{"formula": "InAlP2", "sg": "P-4m2", "case": "zinc replacing indium", "xc": "HSE06", "nearest-neighbor Zn-P distance (charge state 0) [Å]": 2.38, "Δr(Zn) from the lattice site, q = 0 [Å]": 0.07, "nearest-neighbor Zn-P distance (charge state -1) [Å]": 2.41, "Δr(Zn) from the lattice site, q = -1 [Å]": 0.01}